First-principles data

r2SCAN run on Ag2Ga3Sn (Cmcm) finished: mean Bader basin volume V_Bader of Ag = 19.1 Å3, mean Bader basin volume V_Bader of Ga = 17.8 Å3, mean Bader basin volume V_Bader of Sn = 24.1 Å3
r2SCAN run on Sc₅BS₄ (I4/m) finished: mean Bader basin volume V_Bader of Sc = 10.6 Å3, mean Bader basin volume V_Bader of B = 21.9 Å3, mean Bader basin volume V_Bader of S = 24.5 Å3
r2SCAN run on Zn₆Ac₂Si₃ (P6̄2m) finished: mean Bader basin volume V_Bader of Ac = 24.9 Å3, mean Bader basin volume V_Bader of Zn = 16.6 Å3, mean Bader basin volume V_Bader of Si = 22.3 Å3
r2SCAN+rVV10 run on GaY₄GeTe₂ (P2/m) finished: mean Bader basin volume V_Bader of Y = 16.9 Å3, mean Bader basin volume V_Bader of Ga = 35.3 Å3, mean Bader basin volume V_Bader of Ge = 35.9 Å3, mean Bader basin volume V_Bader of Te = 40.0 Å3